hydroxylated α-Al2O3(0001) (15.3 bridging OH/nm²), those unreacted O-H bonds that were held in place (17 per cell) around the step O-H* + SiCl4 → O-SiCl3* + HCl, cell area 1.4 nm² | finite-field PBEsol (remark: not checked against measurements; each bond is taken as a local mode) | ΣI_IR of their stretches (before the step, E ∥ surface normal) 85 km/mol
Si(100)-(2×1) with the dangling bond of each dimer atom saturated by H, those unreacted Si-H bonds that were held in place (7 per cell) around the step Si-H* + SiMe3(NMe2) → Si-SiMe3* + HNMe2, cell area 1.2 nm² | finite-field PBEsol (remark: not checked against measurements; each bond is taken as a local mode) | ΣI_IR of their stretches (before the step, E ∥ surface normal) 95 km/mol
HfO2(001) (monoclinic, hydroxylated, 7.6 bridging OH/nm²), those unreacted O-H bonds that were held in place (2 per cell) around the step O-H* + O-HfCl3* → (O)2HfCl2* + HCl (earlier: HfCl4 binds at O-H and loses Cl as HCl; one surface proton had also moved), cell area 1.1 nm² | finite-field PBEsol (remark: not checked against measurements; the product may have lower forms; each bond is taken as a local mode) | total infrared stretching intensity after the reaction step, polarised perpendicular to the surface 38 km/mol
a-InGaZnO4 (6.9 OH/nm²), those unreacted O-H bonds that were held in place (2 per cell) around the step O-H* + O-SiH2(NEt2)* → (O)2SiH2* + HNEt2 (earlier: SiH2(NEt2)2 binds at O-H and loses NEt2 as HNEt2), cell area 1.2 nm² | finite-field PBEsol (remark: not checked against measurements; one small patch, and a learned potential made the glass; the product may have lower forms; each bond is taken as a local mode) | total infrared stretching intensity after the reaction step, polarised perpendicular to the surface 42 km/mol
(101) surface of α-cristobalite SiO2 with 4.9 Q³ silanols/nm², those unreacted O-H bonds that were held in place (6 per cell) around the step O-Hf(C5H5)(NMe2)(OH)* + H2O → O-Hf(C5H5)(OH)2* + HNMe2 (earlier: HfCp(NMe2)3 binds at O-H and loses NMe2 as HNMe2, then H2O replaces the grafted group's NMe2 with OH, releasing HNMe2), cell area 1.6 nm² | finite-field PBEsol (remark: not checked against measurements; the product may have lower forms; each bond is taken as a local mode) | total infrared stretching intensity after the reaction step, polarised perpendicular to the surface 226 km/mol